| Crystal | System | Theory | Remark | Isotropic ²⁹Si hyperfine coupling a [MHz] | Axial ²⁹Si hyperfine coupling b (A∥ = a + 2b) [MHz] |
|---|---|---|---|---|---|
| β-SiC | Fe$_{\mathrm{Si}}$ center, 3C polytype, charge +1, spin 1/2, about D2d symmetry, nucleus: Si with 4 C at 1.88 to 1.89 Å, 5.34 Å from the atom with the most spin, mean of 4 alike | DD-PBE0 on HSE06 geometries | the ground state is unsure; may be spin-contaminated; the isotropic part lacks core polarization | -1.16 | -0.11 |